1. Hf0.5Zr0.5O2, tetragonal, S.G. P42/nmc, cation sites 3.12% La and 3.12% P, fully relaxed, single Hf15Zr15LaPO64 SQS: LDA (remark: not checked against measurements) direction-averaged optical permittivity 5.30
2. Hf0.5Zr0.5O2, tetragonal, S.G. P42/nmc, cation sites 6.25% Sr and 12.5% Nb, fully relaxed, single Hf13Zr13Nb4Sr2O64 SQS: r2SCAN (remark: not checked against measurements; the tetragonal cell is distorted, and is tetragonal only on average) direction-averaged optical permittivity 4.88